{"compound": "Co1 Gd6 Te2", "space_group": "P-62m", "system": "-3% strain along the [0001] axis, no transverse cell relaxation", "method": "HSE", "remark": "doubtful", "total magnetic moment per atom [μB/atom]": 5.16}
{"compound": "Fe2 Ru1 Ti1", "space_group": "P4/mmm", "method": "revTPSS", "remark": "not the ground state", "electronic density of states near the Fermi level (within about 0.2 eV) [states/eV per atom]": 0.981, "average Fermi velocity [10⁵ m/s]": 3.026, "spin polarization near the Fermi level [%]": -8.25, "largest on-site spin moment [Bohr magnetons]": 2.488}
{"compound": "C1 Hf2 Mn2 Si2", "space_group": "I4/mmm", "system": "alternating spin-up and spin-down (001) planes", "method": "HSE", "electronic density of states near the Fermi level (within about 0.4 eV) [states/eV per atom]": 0.332, "largest on-site spin moment [Bohr magnetons]": 1.582}
{"compound": "Ga2 N7 Sc3 Y2", "space_group": "R3m", "method": "HSE", "enthalpy of formation [eV/atom]": -1.40}
{"compound": "Ca4AsSe2Cl", "space_group": "I4/mmm", "method": "GGA-PBEsol", "modulus of rigidity (Hill average) [GPa]": 30.76, "Young's modulus (Voigt–Reuss–Hill average) [GPa]": 75.52, "C11 [GPa]": 114.1, "C12 [GPa]": 17.97, "C13 [GPa]": 18.00}
{"compound": "Ta2Ru5Co", "space_group": "P4/mmm", "method": "GGA-PBEsol", "enthalpy of formation [eV/atom]": -0.18}
{"compound": "Pt3SSe2Te3", "space_group": "P3m1", "method": "r²SCAN+rVV10", "volume per atom [Å³/atom]": 22.7}
{"compound": "N1 Se1", "space_group": "P21/c", "method": "rev-vdW-DF2", "remark": "doubtful", "direction-averaged hole mass mh (harmonic mean) [mₑ]": 1.579}